Compound & Symmetry & System & expt. & Theory & Remark & Result \\
\hline
monoclinic Hf$_{2}$ZrTiS$_{8}$ & C2/m & sheet, 2 ML & - & PBE+D3(BJ) & - & m$_{h}$* (harmonic average over directions) 0.233 m0 \\
ZrMo2O8 & P-3m1 & sheet, 1 layer & - & HSE06@PBE & - & ionisation energy 10.0 eV \\
Cd3HgSe4 & P-43m & neutral Cd vacancy, 32-atom cell & - & PBEsol & - & average displacement of first-nearest-neighbor atoms away from the defect site -0.261 Å; largest displacement magnitude among host-lattice atoms 0.262 Å \\
cubic Co$_{5}$ZnO$_{8}$ & F$\bar{4}$3m & - & - & RPBE & doubtful: it includes the strain energy of another functional's geometry & E$_{form}$ -0.9 eV/atom \\
tetragonal CoNiCu & I4mm & - & - & PET-OMat-S (machine-learned potential) & - & E$_{form}$ 0.1 eV/atom \\
monoclinic SnGeSi & Cm & - & - & PBE & doubtful: the gap is so narrow that the bands may be crossed or inverted & computed E$_{g}$ (direct) 0.025 eV \\
monoclinic ordered Mg$_{0.5}$Zn$_{0.5}$O & Pm & neutral missing Mg atom (VMg) (site 3 of 3), calculated in a cell of 24 atoms & Mg0.5Zn0.5O (alloy): band gap = 4.5 eV (film, metastable solid solution) & vdW-DF & - & computed maximum gap around the Fermi energy 2.003 eV; computed energy of the lowest unoccupied state relative to the highest occupied state 0.000 eV \\
orthorhombic CaF$_{2}$ & Pmc2$_{1}$ & (010) slab, 16.7 Å thin film & CaF2 (phase not stated): surface energy = 0.45 J/m² (78 K) & vdW-DF-cx & doubtful: it includes the strain energy of another functional's geometry & E$_{surf}$ 0.8 J m-2 \\
Nb$_{2}$CAs MAX phase & P6$_{3}$/mmc & - & - & AM05 & - & mean density of states in a window of roughly ±0.4 eV centred on E$_{F}$ 0.359 states/eV per atom \\
hcp Rh & P6$_{3}$/mmc & (10$\bar{1}$1) slab, 8.2 Å thin film & - & PBEsol & - & mean density of states in a window of roughly ±0.2 eV centred on E$_{F}$ 1.742 states/eV per atom \\
orthorhombic SiO$_{2}$ & Ima2 & neutral missing Si atom (VSi), Si-rich environment, 36 atoms per supercell & - & r²SCAN+D3(BJ) & doubtful: it includes the strain energy of another functional's geometry & energy of formation 16.9 eV \\
monoclinic W$_{2}$MoGe$_{2}$Si$_{4}$ & Cm & - & - & optB88-vdW & - & mean density of states in a window of roughly ±0.4 eV centred on E$_{F}$ 0.169 states/eV per atom \\
orthorhombic ordered Ba$_{0.5}$Sr$_{0.5}$O$_{2}$ & Pmn2$_{1}$ & - & - & PBEsol & - & m$_{h}$* (harmonic average over directions) 2.250 m0 \\
cubic Cs3AlF6 & Fm-3m & (110) surface, 13.0 Å film & - & r²SCAN & - & ionisation energy 6.8 eV \\
trigonal MoSeS & P$\bar{3}$m1 & neutral S-on-Mo antisite (SMo) (next to 6 Se), calculated in a cell of 36 atoms & - & r²SCAN+D3(BJ) & - & average displacement of first-nearest-neighbor atoms away from the defect site 0.132 Å; largest displacement magnitude among host-lattice atoms 0.230 Å \\
L12 PdAu$_{3}$ & Pm$\bar{3}$m & neutral interstitial C atom (C$_{\mathrm{i}}$), calculated in a cell of 32 atoms & - & PBE & - & mean density of states in a window of roughly ±0.4 eV centred on E$_{F}$ 0.326 states/eV per atom \\
cubic ordered Mg$_{0.75}$Zn$_{0.25}$O & Pm$\bar{3}$m & Ag-on-Zn substitution (AgZn), 1 of 4 replaced & - & mBJ & doubtful & total spin moment m$_{s}$ of the cell 1 Bohr magnetons; largest on-site spin moment 0.348 Bohr magnetons \\
tetragonal RuO$_{2}$ & P4$_{2}$/mnm & neutral interstitial F atom (F$_{\mathrm{i}}$), calculated in a cell of 24 atoms & - & PBEsol & - & mean density of states in a window of roughly ±0.4 eV centred on E$_{F}$ 0.630 states/eV per atom \\
costibite CoSbS & Pmn2$_{1}$ & (100) slab, 9.1 Å thin film & - & PBEsol & - & mean density of states in a window of roughly ±0.2 eV centred on E$_{F}$ 0.697 states/eV per atom \\
tetragonal SnF$_{4}$ & I4/mmm & sheet, 3 ML & - & MACE-MPA-0+D3(BJ) (machine-learned potential) & - & energy of cleavage 0.2 J m-2 \\
hexagonal ZnTe & P6$_{3}$mc & (11$\bar{2}$0) slab, 6.5 Å thin film & ZnTe (F-43m): surface energy = 0.56 J/m² ((110) face, fracture energy, fracture experiments) & PBE & - & E$_{surf}$ 0.2 J m-2 \\
In2AlGaP2As2 & Pm & - & - & PBEsol & - & bulk modulus K 68 GPa \\
tetragonal LaRuSi & P4/nmm & Sb-on-Si substitution (SbSi), 1 of 8 replaced & - & PBEsol & doubtful: it includes the strain energy of another functional's geometry & energy of substitution 0.5 eV \\
FeCo$_{2}$ & - & (0001) film, film thickness ~12 Å, {111}-oriented with respect to the parent cubic axes & - & PBE & - & mean density of states in a window of roughly ±0.2 eV centred on E$_{F}$ 1.257 states/eV per atom; electron spin polarization in an energy window around E$_{F}$ -60.63 %; largest on-site spin moment 2.427 Bohr magnetons \\